First-principles data

Task: estimate the vdW-DF3-opt1 result for Ti2MoRh (Pm-3m).
Answer: density of states N(E) averaged over approximately E_F ± 0.4 eV 0.755 states/eV per atom and relative energy vs. Fm-3m ordering 1.757 meV per atom

Q: What does rev-vdW-DF2 give for CCr3P (Cmcm) (without spin polarization)?
A: The density of states N(E) averaged over approximately E_F ± 0.4 eV is 1.036 states/eV per atom.

Task: estimate the r²SCAN+SOC result for O8SbTi3Zn2 (R-3m).
Answer: density of states N(E) averaged over approximately E_F ± 0.4 eV 0.360 states/eV per atom

Q: What does r2SCAN give for Fe2Si (P4/mmm) (without spin polarization)?
A: The density of states N(E) averaged over approximately E_F ± 0.4 eV is 1.022 states/eV per atom and the energy difference E − E(FM start) is 418.9 meV per Fe atom.

Task: estimate the HSE06 result for Hg6Se5Te (P-3m1) (remark: doubtful).
Answer: density of states N(E) averaged over approximately E_F ± 0.4 eV 0.309 states/eV per atom

Task: estimate the r2SCAN result for AlB5N3P3 (Cm).
Answer: density of states N(E) averaged over approximately E_F ± 0.4 eV 0.121 states/eV per atom

Q: What does vdW-DF give for CuIn2S4 (P63mc)?
A: The density of states N(E) averaged over approximately E_F ± 0.4 eV is 0.539 states/eV per atom and the highest spin moment of any atom is 0.000 μ_B.

Task: estimate the HLE17 result for Cr2MoN4V (P-6m2) (P-6m2 ordering, 18% unlike pairs).
Answer: density of states N(E) averaged over approximately E_F ± 0.4 eV 0.551 states/eV per atom

Q: What does r²SCAN+SOC give for Ba8Cu3Au3Zn2 (Fmm2) (Fmm2 order with 100% unlike pairs)?
A: The density of states N(E) averaged over approximately E_F ± 0.4 eV is 0.749 states/eV per atom.

Q: What does PBEsol give for Mo2Nb2TaW6 (Cm) (-3% (100) biaxial strain)?
A: The density of states N(E) averaged over approximately E_F ± 0.4 eV is 0.444 states/eV per atom, the E(ε) − E(0) is 46.15 meV per atom and the average of the two in-plane principal stresses (tension taken as positive) is -15.99 GPa.

Task: estimate the GFN1-xTB (tight binding) result for MgTi2O4 (Cmcm) (+3% biaxial strain in the (001) plane).
Answer: density of states N(E) averaged over approximately E_F ± 0.4 eV 1.029 states/eV per atom, E(ε) − E(0) 11.17 meV per atom and average of the two in-plane principal stresses (tension taken as positive) 6.380 GPa

Task: estimate the vdW-DF2 result for Al7Cd2Y3 (R-3m).
Answer: density of states N(E) averaged over approximately E_F ± 0.4 eV 0.405 states/eV per atom